Simulation summary

Cd6S3SeTe2 [P3m1] | Stillinger-Weber (force field) | Hill shear modulus: 28.44 GPa | polycrystalline Young's modulus (Hill): 72.00 GPa | single-crystal elastic constant C11: 87.59 GPa | single-crystal elastic constant C12: 32.22 GPa | single-crystal elastic constant C13: 30.65 GPa | single-crystal elastic constant C33: 99.89 GPa
N2Sc2Zr [Immm, orthorhombic] | HSE06 | mean density of states in a window of roughly ±0.2 eV centred on EF: 0.396 states/eV per atom
GePbTe4 [I422, tetragonal], (001)-plane biaxial strain: +0.5% | LDA | min. optical phonon freq. at Γ (imag. as negative): -92.77 1/cm
Au5Pd3Pt4 [Cm, monoclinic] | HSE06 | average volume per atom: 16.0 Å³/atom
CdSrZn [P4/nmm, tetragonal] | GGA-PBEsol | average volume per atom: 26.3 Å³/atom
AgAuIn2 [P4/mmm], at 10 GPa | HSE06 | min. optical phonon freq. at Γ (imag. as negative): 71.66 1/cm
MgSe2Zn [R-3m, rhombohedral] | WC | min. optical phonon freq. at Γ (imag. as negative): 60.92 1/cm
Cd3Mg2S3Se2 [R3m] | GGA-PBEsol (remark: without LO-TO splitting) | top zone-centre optical mode: 377 1/cm
CsNaLiTaS4 [I-4] | GGA-PBEsol | low-frequency dielectric constant: 8.2
CsI4K2Rb [P2/m, monoclinic], under 2 GPa | r²SCAN | a-axis lattice constant: 8.579 Å | b-axis lattice constant: 4.931 Å | unit cell dimension c: 8.713 Å | volumetric mass density: 3.832 g/cc | ⟨dNN⟩: 3.453 Å | min. Cs–1NN distance: 3.653 Å
CsLaSeTe [R3m, rhombohedral] | GGA-PBEsol | min. optical phonon freq. at Γ (imag. as negative): 51.60 1/cm | direction-averaged optical dielectric constant: 5.987 | mean long-wavelength refractive index: 2.447 | refractive index difference ne − no: -0.302
InPt2Sc3 [P4/mmm, tetragonal] | LDA+SOC | mean density of states in a window of roughly ±0.2 eV centred on EF: 0.727 states/eV per atom
BaFeO6Se [P312, trigonal], same cell size and shape as BaFeTeO6 | SevenNet-l3i5 (machine-learned potential) (remark: without LO-TO splitting) | top zone-centre optical mode: 624 1/cm
Pb2LaNbO6 [I4/m], on the lattice of Ba2LaNbO6 | HSE06 | calculated band gap: 2.65 eV
Al3As2InSb2 [R3m, rhombohedral], (0001)-plane biaxial strain: +1.5% | LDA | average volume per atom: 27.2 Å³/atom
Ru2V [Immm, orthorhombic] | WC | average volume per atom: 13.4 Å³/atom